Simulation summary

At the r2SCAN meta-GGA level, CdSb-type zinc monoarsenide (remark: the crystal is unstable) shows an energy required to release solid arsenic of 0.09 eV per As atom.